Within r2SCAN meta-GGA, the P–P complex (P_{Si}–P_{Si}) in beta-silicon nitride [P6₃/m] (charge 0, Cs symmetry, atom: the defect's P, with 4 N as neighbours) is found to have an ω_E (stiffest axis, all other atoms clamped) of 748 1/cm, a middle principal Einstein frequency of the atom with the rest of the lattice held fixed of 591 1/cm and a single-atom vibrational frequency in the softest direction with all other atoms frozen of 563 1/cm.

The Si–O complex (Si_{Hf}–Oᵢ) in monoclinic hafnium oxide [P2₁/c] (charge -2, at a 3-fold site of O, C1 symmetry, atom: the defect's O, with 3 Hf and 3 O as neighbours) was studied in r2SCAN meta-GGA, where its ω_E (stiffest axis, all other atoms clamped) equals 612 1/cm, its middle principal Einstein frequency of the atom with the rest of the lattice held fixed equals 525 1/cm and its single-atom vibrational frequency in the softest direction with all other atoms frozen equals 353 1/cm.

The Si–H complex (Si_{Ge}–Hᵢ) in diamond-cubic germanium [Fd-3m] (at the measured lattice, charge -1, C3v symmetry, atom: the defect's Si, with 1 H and 4 Ge as neighbours) was studied in r2SCAN meta-GGA (remark: the cell may be too small), where its ω_E (stiffest axis, all other atoms clamped) equals 384 1/cm, its middle principal Einstein frequency of the atom with the rest of the lattice held fixed equals 384 1/cm and its single-atom vibrational frequency in the softest direction with all other atoms frozen equals 325 1/cm.

The C–K complex (C_{O}–Kᵢ) in quartz (silica) [P3₂21] (charge +2, C1 symmetry, atom: the defect's C, with 1 O, 2 Si and 1 K as neighbours) was studied in r2SCAN meta-GGA, where its ω_E (stiffest axis, all other atoms clamped) equals 843 1/cm, its middle principal Einstein frequency of the atom with the rest of the lattice held fixed equals 681 1/cm and its single-atom vibrational frequency in the softest direction with all other atoms frozen equals 401 1/cm.

Within r2SCAN meta-GGA, Al on Zn's site in InGaZnO4 [P2/m] (Ga and Zn ordered in rows, charge +1, Cs symmetry, atom: the defect's Al, with 5 O as neighbours) is found to have an ω_E (stiffest axis, all other atoms clamped) of 519 1/cm, a middle principal Einstein frequency of the atom with the rest of the lattice held fixed of 506 1/cm and a single-atom vibrational frequency in the softest direction with all other atoms frozen of 365 1/cm.

The O–Si complex (O_{C}–Si_{C}) in 4H-silicon carbide (4H polytype, charge 0, C1 symmetry, atom: the defect's O, with 2 Si as neighbours) was studied in HSE06 at r²SCAN's lattice, where its ω_E (stiffest axis, all other atoms clamped) equals 828 1/cm.

Si on the Hf site (Si_{Hf}) in hafnium silicate (HfSiO₄) [I4₁/amd] (charge -1, C1 symmetry, atom: the defect's Si, with 3 O as neighbours) was studied in HSE06 at r²SCAN's lattice, where its ω_E (stiffest axis, all other atoms clamped) equals 468 1/cm.

The C–H complex (C_{O}–Hᵢ) in monoclinic zirconia [P2₁/c] (charge +3, at a 3-fold site of O, C1 symmetry, atom: the defect's H, with 1 C and 1 Zr as neighbours) was studied in r2SCAN meta-GGA, where its ω_E (stiffest axis, all other atoms clamped) equals 2998 1/cm, its middle principal Einstein frequency of the atom with the rest of the lattice held fixed equals 1386 1/cm and its single-atom vibrational frequency in the softest direction with all other atoms frozen equals 1037 1/cm.